Calculated properties

orthorhombic Bi3B5O12 (space group #62) by r2SCAN shifted to the HSE06 gap+SOC → refractive index in the long-wavelength limit 1.98, ion-clamped dielectric constant 3.91, 589 nm refractive index 2.03, long-wavelength Δn 0.081, birefringence value (Δn) at λ = 589 nm 0.089, Vd 28
triclinic ordered Na2.5Li0.5CoCO7P (space group #1) by r2SCAN+U shifted to the HSE06 gap → refractive index in the long-wavelength limit 1.60, ion-clamped dielectric constant 2.55, 589 nm refractive index 1.61, long-wavelength Δn 0.074, birefringence value (Δn) at λ = 589 nm 0.077, Vd 59
monoclinic PtPdNa2O4 (space group #10) by r2SCAN shifted to the HSE06 gap → refractive index in the long-wavelength limit 2.30, ion-clamped dielectric constant 5.29, 589 nm refractive index 2.43, long-wavelength Δn 0.403, birefringence value (Δn) at λ = 589 nm 0.523, Vd 12
cubic FeBaNaH6 (space group #216) by r2SCAN shifted to the HSE06 gap → refractive index in the long-wavelength limit 1.80, ion-clamped dielectric constant 3.26, 589 nm refractive index 1.84, Vd 30, absorption threshold for vertical transitions at α = 1 μm⁻¹ 3.42 eV, calculated offset of the absorption onset above the band gap 0.29 eV
orthorhombic YLa3Se6 (space group #58) by r2SCAN+rVV10 shifted to the HSE06 gap → refractive index in the long-wavelength limit 2.75, ion-clamped dielectric constant 7.58, 589 nm refractive index 3.05, long-wavelength Δn 0.045, birefringence value (Δn) at λ = 589 nm 0.065, absorption threshold for vertical transitions at α = 1 μm⁻¹ 1.73 eV
monoclinic ZnBa2GeO (space group #11) by r2SCAN+rVV10 shifted to the HSE06 gap → refractive index in the long-wavelength limit 3.42, ion-clamped dielectric constant 11.7, 589 nm refractive index 3.02, long-wavelength Δn 1.083, birefringence value (Δn) at λ = 589 nm 0.102, absorption threshold for vertical transitions at α = 1 μm⁻¹ 0.76 eV
monoclinic (NH4)2SO3·H2O (space group #14) by r2SCAN+rVV10 shifted to the HSE06 gap → refractive index in the long-wavelength limit 1.53, ion-clamped dielectric constant 2.34, 589 nm refractive index 1.54, long-wavelength Δn 0.014, birefringence value (Δn) at λ = 589 nm 0.015, Vd 57; vs experimental value: refractive index 1.515 (at 589 nm, anisotropic crystal)
RbMnBr3 (space group P63/mmc) by r2SCAN+U+rVV10 shifted to the HSE06 gap → refractive index in the long-wavelength limit 1.83, ion-clamped dielectric constant 3.34, 589 nm refractive index 1.87, long-wavelength Δn 0.014, birefringence value (Δn) at λ = 589 nm 0.015, Vd 30